Computed values

PBE0-D3(BJ)//ωB97X-D3(BJ) predicts that gaseous Pd(O2CH)2 (name: bis(formato)palladium) (remark: not checked against measurements) has a vertical ionization energy of 9.97 eV, an adiabatic ionization energy of 9.89 eV, a vertical electron affinity of 1.27 eV, an adiabatic electron affinity of 2.43 eV and an anion vertical detachment energy of 3.55 eV.

PBE0-D3(BJ)//ωB97X-D3(BJ) predicts that gaseous WCl5(SMe) (name: pentachloro(methanethiolato)tungsten) (remark: not checked against measurements) has a vertical ionization energy of 9.39 eV, an adiabatic ionization energy (the cation is rearranged) of 8.59 eV, a vertical electron affinity of 3.58 eV, an adiabatic electron affinity of 3.87 eV and an anion vertical detachment energy of 3.99 eV.

r²SCAN-D4//ωB97X-D3(BJ) gives gaseous AlH3(py) (name: trihydrido(pyridine)aluminium) (remark: not checked against measurements) a vertical ionization energy of 9.05 eV, an adiabatic ionization energy of 8.11 eV, a vertical electron affinity of 0.49 eV, an adiabatic electron affinity of 0.95 eV and an anion vertical detachment energy of 1.13 eV.

ωB97M-V//ωB97X-D3(BJ) gives gaseous Al(C5Me5)Me2 (name: dimethyl(pentamethylcyclopentadienyl)aluminium) (remark: not checked against measurements) a vertical ionization energy of 7.30 eV and an adiabatic ionization energy of 6.96 eV.

PBE0-D3(BJ)//ωB97X-D3(BJ) gives gaseous AlCl2(NC4H8) (name: dichloro(pyrrolidino)aluminium) a vertical ionization energy of 8.59 eV.

r²SCAN-D4//ωB97X-D3(BJ) predicts that gaseous C2HCl3 (name: trichloroethylene) (remark: this method's mean absolute error is over its lab check's limit) has a vertical ionization energy of 9.24 eV and an adiabatic electron affinity of 0.71 eV.

ωB97M-V//ωB97X-D3(BJ) predicts that gaseous SiH3OO (name: silylperoxyl radical) (remark: not checked against measurements) has a vertical ionization energy of 10.59 eV, a vertical electron affinity of 1.12 eV, an adiabatic electron affinity (the anion is rearranged) of 2.59 eV and an anion vertical detachment energy (the anion is rearranged) of 3.89 eV.

PBE0-D3(BJ)//ωB97X-D3(BJ) predicts that gaseous Os(OH)2 (name: dihydroxoosmium) (remark: not checked against measurements; a ground state's spin is unsure; not a one-electron transition, so may not be a spectrum's first strong band) has a vertical ionization energy of 8.19 eV.

r²SCAN-D4//ωB97X-D3(BJ) gives gaseous GeH3(NHtBu) (name: (tert-butylamino)germane) (remark: not checked against measurements) a vertical ionization energy of 8.28 eV and an adiabatic ionization energy of 7.75 eV.

B2GP-PLYP-D3(BJ)//ωB97X-D3(BJ) predicts that gaseous BF2Br (name: bromodifluoroborane) has a vertical ionization energy of 11.73 eV and an adiabatic ionization energy of 11.37 eV.

B2GP-PLYP-D3(BJ)//ωB97X-D3(BJ) predicts that gaseous WO2(OMe) (name: methoxodioxotungsten) (remark: not checked against measurements) has a vertical ionization energy of 9.10 eV, an adiabatic ionization energy of 8.50 eV, a vertical electron affinity of 1.77 eV, an adiabatic electron affinity of 1.98 eV and an anion vertical detachment energy of 2.12 eV.

CCSD(T)//ωB97X-D3(BJ) predicts that gaseous AsO2I (name: iododioxoarsenic) (remark: not checked against measurements) has a vertical ionization energy of 10.90 eV, an adiabatic ionization energy of 10.93 eV and an adiabatic electron affinity of 2.93 eV.

r²SCAN-D4//ωB97X-D3(BJ) predicts that gaseous Ru(allyl)Cl(CO) (name: (allyl)(carbonyl)chlororuthenium) (remark: not checked against measurements) has a vertical ionization energy of 8.43 eV, an adiabatic ionization energy of 8.23 eV, a vertical electron affinity of 0.68 eV, an adiabatic electron affinity of 1.60 eV and an anion vertical detachment energy of 2.86 eV.

ωB97M-V//ωB97X-D3(BJ) predicts that gaseous Ru(O2CH)2 (name: bis(formato)ruthenium) (remark: not checked against measurements) has a vertical ionization energy of 8.90 eV, an adiabatic ionization energy of 8.70 eV and a vertical electron affinity of 1.27 eV.

ωB97M-V//ωB97X-D3(BJ) predicts that gaseous HfCl3(SMe) (name: trichloro(methanethiolato)hafnium) (remark: not checked against measurements) has a vertical ionization energy of 9.78 eV, an adiabatic ionization energy of 9.23 eV, a vertical electron affinity of 0.55 eV, an adiabatic electron affinity of 1.05 eV and an anion vertical detachment energy of 1.92 eV.

PBE0-D3(BJ)//ωB97X-D3(BJ) predicts that gaseous InCl2(NiPr2) (name: dichloro(diisopropylamido)indium) (remark: not checked against measurements) has a vertical ionization energy of 8.02 eV, an adiabatic ionization energy of 7.42 eV, a vertical electron affinity of 0.31 eV, an adiabatic electron affinity of 1.74 eV and an anion vertical detachment energy of 2.60 eV.

CCSD(T)//ωB97X-D3(BJ) gives gaseous SOF4 (name: thionyl tetrafluoride) (remark: not checked against measurements) a vertical ionization energy of 13.45 eV, an adiabatic ionization energy of 12.27 eV and an anion vertical detachment energy of 4.38 eV.

B2GP-PLYP-D3(BJ)//ωB97X-D3(BJ) gives gaseous Ir(O2CH) (name: (formato)iridium) (remark: not checked against measurements; a ground state's spin is unsure) a vertical ionization energy of 8.67 eV, an adiabatic ionization energy of 8.09 eV and a vertical electron affinity of 1.45 eV.

CCSD(T)//ωB97X-D3(BJ) predicts that gaseous GeH3(SH) (name: (sulfanyl)germane) (remark: not checked against measurements) has a vertical ionization energy of 9.74 eV and an adiabatic ionization energy of 9.47 eV.

ωB97M-V//ωB97X-D3(BJ) gives gaseous Ru(allyl)(CO)3 (name: (allyl)tricarbonylruthenium) (remark: not checked against measurements) a vertical ionization energy of 7.27 eV, an adiabatic ionization energy of 6.64 eV, a vertical electron affinity of 1.46 eV, an adiabatic electron affinity of 1.90 eV and an anion vertical detachment energy of 2.58 eV.

CCSD(T)//ωB97X-D3(BJ) gives gaseous MoOCl(OH) (name: chloro(hydroxo)oxomolybdenum) (remark: not checked against measurements) a vertical ionization energy of 8.86 eV, an adiabatic ionization energy of 8.60 eV, a vertical electron affinity of 1.46 eV, an adiabatic electron affinity of 1.71 eV and an anion vertical detachment energy of 1.82 eV.

CCSD(T)//ωB97X-D3(BJ) predicts that gaseous InMe3(CO) (name: carbonyltrimethylindium) (remark: not checked against measurements) has a vertical ionization energy of 8.90 eV, an adiabatic ionization energy of 7.92 eV, an adiabatic electron affinity of 0.35 eV and an anion vertical detachment energy of 1.20 eV.

PBE0-D3(BJ)//ωB97X-D3(BJ) predicts that gaseous Ir(Me-amd)(C2H4)2 (name: (N,N'-dimethylacetamidinato)bis(ethylene)iridium) (remark: not checked against measurements) has a vertical ionization energy of 6.81 eV, an adiabatic ionization energy of 6.51 eV, an adiabatic electron affinity of -0.04 eV and an anion vertical detachment energy of 1.88 eV.

r²SCAN-D4//ωB97X-D3(BJ) gives gaseous GeO (name: germanium monoxide) (remark: this method's mean absolute error is over its lab check's limit) a vertical ionization energy of 11.06 eV.